Task: estimate the MACE-MPA-0 (machine-learned potential) result for KAgC$_{2}$ (potassium silver carbide) (space group P4/mmm, tetragonal).
Answer: G$_{VRH}$ 19.42 GPa, E$_{VRH}$ 49.70 GPa, elastic stiffness coefficient c$_{11}$ 45.33 GPa, elastic stiffness coefficient c$_{12}$ 18.72 GPa, elastic stiffness coefficient c$_{13}$ 8.43 GPa and elastic stiffness coefficient c$_{33}$ 246.1 GPa

Q: What does DFT (PBEsol) give for MgHgZn4Te6 (space group Cm)?
A: The G$_{VRH}$ is 18.64 GPa, the E$_{VRH}$ is 49.21 GPa and the Hill-averaged Poisson ratio is 0.320.

Q: What does MACE-MPA-0 (machine-learned potential) give for Cd$_{2}$In$_{2}$O$_{5}$ (cadmium indium oxide) (space group R3m, rhombohedral)?
A: The G$_{VRH}$ is 26.12 GPa, the E$_{VRH}$ is 72.91 GPa, the elastic stiffness coefficient c$_{11}$ is 157.9 GPa, the elastic stiffness coefficient c$_{12}$ is 118.4 GPa, the elastic stiffness coefficient c$_{13}$ is 79.59 GPa and the elastic stiffness coefficient c$_{33}$ is 179.4 GPa.

Q: What does SevenNet-0 (machine-learned potential) give for HfVCo2Si2 (space group Pmn21)?
A: The G$_{VRH}$ is 58.49 GPa, the E$_{VRH}$ is 159.8 GPa, the highest zone-center phonon frequency of the computed cell is 405.4 cm-1, the mixing enthalpy with respect to Pnma HfCoSi and Pnma VCoSi is 9.212 meV atom⁻¹, the Hill-averaged Poisson ratio is 0.366 and the polycrystalline longitudinal elastic wave velocity v$_{l}$ is 5.735 km/s.

Q: What does SevenNet-l3i5+D3(BJ) (machine-learned potential) give for Cu$_{2}$CdSiTe$_{3}$S (space group Pc, monoclinic)?
A: The G$_{VRH}$ is 16.30 GPa, the E$_{VRH}$ is 44.55 GPa, the highest zone-center phonon frequency of the computed cell is 446.1 cm-1, the mixing enthalpy with respect to Pmn21 Cu$_{2}$CdSiS$_{4}$ and Pmn21 Cu$_{2}$CdSiTe$_{4}$ is 23.93 meV atom⁻¹, the Hill-averaged Poisson ratio is 0.366 and the polycrystalline longitudinal elastic wave velocity v$_{l}$ is 3.694 km/s.

Task: estimate the PET-MAD-S 1.6+D3(BJ) (machine-learned potential) result for YSc$_{4}$N$_{5}$ (yttrium scandium nitride) (space group I4/m, tetragonal).
Answer: G$_{VRH}$ 157.4 GPa, E$_{VRH}$ 368.3 GPa, elastic stiffness coefficient c$_{11}$ 401.0 GPa, elastic stiffness coefficient c$_{12}$ 80.46 GPa, elastic stiffness coefficient c$_{13}$ 78.58 GPa and elastic stiffness coefficient c$_{33}$ 396.2 GPa

Task: estimate the MACE-MPA-0 (machine-learned potential) result for LaCoGe$_{2}$Si (space group Fmm2, orthorhombic).
Answer: G$_{VRH}$ 55.63 GPa, E$_{VRH}$ 142.5 GPa, elastic stiffness coefficient c$_{11}$ 170.4 GPa, elastic stiffness coefficient c$_{12}$ 64.92 GPa, elastic stiffness coefficient c$_{13}$ 77.65 GPa and elastic stiffness coefficient c$_{33}$ 199.4 GPa

Q: What does MACE-MPA-0 (machine-learned potential) give for the Mg-Cd-Ta-Pd compound MgCd$_{3}$Ta$_{2}$Pd$_{18}$ (space group I4mm, tetragonal)?
A: The G$_{VRH}$ is 58.00 GPa, the E$_{VRH}$ is 153.3 GPa, the highest zone-center phonon frequency of the computed cell is 229.8 cm-1, the mixing enthalpy with respect to P4/mmm Mg$_{2}$TaPd$_{9}$ and P4/mmm Cd$_{2}$TaPd$_{9}$ is 0.564 meV atom⁻¹, the Hill-averaged Poisson ratio is 0.322 and the polycrystalline longitudinal elastic wave velocity v$_{l}$ is 4.412 km/s.

Task: estimate the SevenNet-l3i5 (machine-learned potential) result for the Ag-Au-Sn compound Ag$_{7}$AuSn (space group Imm2, orthorhombic).
Answer: G$_{VRH}$ 13.93 GPa, E$_{VRH}$ 39.66 GPa, highest zone-center phonon frequency of the computed cell 128.1 cm-1, mixing enthalpy with respect to I4/mmm Au$_{8}$Sn and I4/mmm Ag$_{8}$Sn -12.30 meV atom⁻¹, Hill-averaged Poisson ratio 0.423 and polycrystalline longitudinal elastic wave velocity v$_{l}$ 3.152 km/s

Q: What does PET-OMat-S (machine-learned potential) give for Fe5Pt2PdNi2 (space group Pmmm)?
A: The G$_{VRH}$ is 94.60 GPa, the E$_{VRH}$ is 236.2 GPa, the Hill-averaged Poisson ratio is 0.248, the polycrystalline longitudinal elastic wave velocity v$_{l}$ is 4.887 km/s, the polycrystalline transverse sound velocity is 2.829 km/s and the Debye temperature derived from elastic moduli is 402.3 K.

Q: What does MACE-MPA-0 (machine-learned potential) give for Lu$_{2}$NbVO$_{8}$ (lutetium niobium vanadium oxide) (space group I$\bar{4}$m2, tetragonal)?
A: The G$_{VRH}$ is 39.73 GPa, the E$_{VRH}$ is 109.2 GPa, the highest zone-center phonon frequency of the computed cell is 892.0 cm-1, the mixing enthalpy with respect to I41/amd LuVO$_{4}$ and I41/amd LuNbO$_{4}$ is 3.951 meV atom⁻¹, the Hill-averaged Poisson ratio is 0.374 and the polycrystalline longitudinal elastic wave velocity v$_{l}$ is 5.631 km/s.

Q: What does SevenNet-l3i5+D3(BJ) (machine-learned potential) give for RbNa$_{2}$AsCl$_{6}$ (space group R$\bar{3}$, rhombohedral)?
A: The G$_{VRH}$ is 7.21 GPa, the E$_{VRH}$ is 18.49 GPa, the elastic stiffness coefficient c$_{11}$ is 30.56 GPa, the elastic stiffness coefficient c$_{12}$ is 11.72 GPa, the elastic stiffness coefficient c$_{13}$ is 7.65 GPa and the elastic stiffness coefficient c$_{33}$ is 17.98 GPa.

Q: What does EAM (force field) give for CoPt2Ni9 (space group P-3m1)?
A: The G$_{VRH}$ is 74.10 GPa, the E$_{VRH}$ is 198.0 GPa, the highest zone-center phonon frequency of the computed cell is 306.6 cm-1, the mixing enthalpy with respect to Pm$\bar{3}$m PtNi$_{3}$ and Pm$\bar{3}$m CoNi$_{3}$ is -3.733 meV atom⁻¹, the Hill-averaged Poisson ratio is 0.336 and the polycrystalline longitudinal elastic wave velocity v$_{l}$ is 4.995 km/s.

Task: estimate the PET-OMat-S (machine-learned potential) result for K$_{6}$Na$_{6}$BiSb$_{3}$ (potassium sodium bismuth antimonide) (space group Cm, monoclinic).
Answer: G$_{VRH}$ 7.78 GPa, E$_{VRH}$ 19.68 GPa, highest zone-center phonon frequency of the computed cell 166.6 cm-1, mixing enthalpy with respect to P3m1 K$_{3}$Na$_{3}$Bi$_{2}$ and P3m1 K$_{3}$Na$_{3}$Sb$_{2}$ -0.199 meV atom⁻¹, Hill-averaged Poisson ratio 0.264 and polycrystalline longitudinal elastic wave velocity v$_{l}$ 3.029 km/s

Task: estimate the HSE06 hybrid DFT result for Ca2AuP (space group Cm).
Answer: G$_{VRH}$ 18.04 GPa, E$_{VRH}$ 46.56 GPa, Hill-averaged Poisson ratio 0.290, polycrystalline longitudinal elastic wave velocity v$_{l}$ 3.628 km/s, polycrystalline transverse sound velocity 1.972 km/s and Debye temperature derived from elastic moduli 216.8 K

Task: estimate the PET-MAD-S 1.6 (machine-learned potential) result for Mg$_{2}$ZrAgAuGa$_{2}$ (space group P2/m, monoclinic).
Answer: G$_{VRH}$ 43.93 GPa, E$_{VRH}$ 112.7 GPa, highest zone-center phonon frequency of the computed cell 288.1 cm-1, mixing enthalpy with respect to R$\bar{3}$m Mg$_{2}$ZrAu$_{2}$Ga$_{2}$ and R$\bar{3}$m Mg$_{2}$ZrAg$_{2}$Ga$_{2}$ 2.819 meV atom⁻¹, Hill-averaged Poisson ratio 0.283 and polycrystalline longitudinal elastic wave velocity v$_{l}$ 4.435 km/s